First-principles data

When the (010) surface of Y3Co2 (space group Pnnm) (ending in Y over Co, Y, Y and Co) is calculated with r2SCAN meta-GGA, the m_loc of the uppermost Co sites is 1.19 μB.
When hole self-trapping in monoclinic Mg6Se5S (space group No. 12) is calculated with r2SCAN meta-GGA, the trapping energy E_trap is 0.02 eV, the level position above the VBM is 0.81 eV and the strain energy of the distorted lattice is 0.79 eV.
We ran HSE06 hybrid DFT on a (001) slab of monoclinic LiPrO2 (lithium praseodymium oxide) (space group No. 14) (terminated by O over LiPrO, from the bulk band edges) (remark: 4f levels left out) and found that its electron affinity (EA) is 1.10 eV.
When a neutral bismuth monovacancy in cubic Bi12SnO20 (bismuth tin oxide) (space group No. 197) (at the Bi-rich extreme) is calculated with r2SCAN meta-GGA, the E_f (unrelaxed) is 8.37 eV and the net magnetic moment change Δμ is 1 μB.
We ran r2SCAN with HSE06 band edges on an oxygen monovacancy in triclinic IrP3O9 (space group No. 2) (2i site at (0.33, 0.88, 0.07), under the growth conditions most favorable for the defect) (remark: further charges may be stable) and found that its defect formation enthalpy with the Fermi energy at midgap is 1.05 eV.
We ran HSE06 hybrid DFT on a (010) slab of double perovskite Sr2InIrO6 (terminated by O over O and SrO, from the bulk band edges) and found that its electron affinity (EA) is 4.57 eV.
We ran r2SCAN with HSE06 band edges on an yttrium monovacancy in cubic YSc3O6 (yttrium scandium oxide) (space group No. 206) and found that its E(2+/1+) - E_VBM is 0.90 eV, its E_CBM - E(2+/1+) is 4.51 eV, its E(1+/0) - E_VBM is 1.13 eV, its E_CBM - E(1+/0) is 4.28 eV, its E(2−/3−) - E_VBM is 1.75 eV and its E_CBM - E(2−/3−) is 3.66 eV.
When the (011) surface of C8H8Cu2N8 (space group P21/c) (ending in Cu (out of Cu2C2N) over C, N, N2H, H, CuC2N (out of Cu2C2N) and N) is calculated with r2SCAN+rVV10, the γ_surf is 0.48 J/m^2.
We ran r2SCAN meta-GGA on a (101) slab of tetragonal PrNi2Ge2 (praseodymium nickel germanide) (space group No. 139) (terminated by Pr over Ni and, on the other side, terminated by Ni over Ge) and found that its mean surface excess energy per unit area is 1.54 J/m^2 and its mean direction-averaged surface stress (tensile positive) is 0.8 N/m.
When a (010) slab of monoclinic K2B12F12 (space group No. 15) (terminated by 2 F over a half-occupied layer of K and 2 F, from the bulk band edges) is calculated with HSE06 hybrid DFT, the electron affinity (EA) is 2.94 eV.
When fluorine incorporated on the oxygen sublattice in ε-MoO3 (2e Wyckoff site, (x, y, z) = (0.6, 0.25, 0.18)) is calculated with DD-RSH-CAM, the E(1+/0) - E_VBM is 2.85 eV, the E_CBM - E(1+/0) is 1.81 eV, the E(0/1−) - E_VBM is 3.70 eV and the E_CBM - E(0/1−) is 0.97 eV.
When a (001) slab of orthorhombic TlCdBr3 (thallium cadmium bromide) (space group No. 62) (terminated by Br over Tl, from the bulk band edges) is calculated with r2SCAN+rVV10, the electron affinity (EA) is 3.21 eV.